Computed values

| Crystal | Space group | Theory | Result |
|---|---|---|---|
| triclinic YZr₄O₉ | P1, triclinic | r2SCAN shifted to the HSE06 gap | n(0) 2.51; electronic part of the relative permittivity (εel) 6.31; RI at 589 nm 2.02; double refraction at long wavelengths 0.551; optical anisotropy Δn (589 nm) 0.273; lowest photon energy with direct absorption coefficient α_dir ≥ 1 μm⁻¹ 1.08 eV |
| tetragonal CsZn₄As₃ | P4/mmm, tetragonal | r2SCAN shifted to the HSE06 gap | n(0) 3.16; electronic part of the relative permittivity (εel) 9.98; RI at 589 nm 3.71; double refraction at long wavelengths 0.147; optical anisotropy Δn (589 nm) 0.260; lowest photon energy with direct absorption coefficient α_dir ≥ 1 μm⁻¹ 1.77 eV |
| tetragonal Rb₂GaF₅ | P4/mmm, tetragonal | r2SCAN shifted to the HSE06 gap | n(0) 1.40; electronic part of the relative permittivity (εel) 1.95; RI at 589 nm 1.40; double refraction at long wavelengths 0.002; optical anisotropy Δn (589 nm) 0.002; Abbe no. 100 |
| SrYAgSe3 | C2/m | r2SCAN+rVV10 shifted to the HSE06 gap | n(0) 2.57; electronic part of the relative permittivity (εel) 6.60; RI at 589 nm 2.82; double refraction at long wavelengths 0.043; optical anisotropy Δn (589 nm) 0.075; lowest photon energy with direct absorption coefficient α_dir ≥ 1 μm⁻¹ 2.16 eV |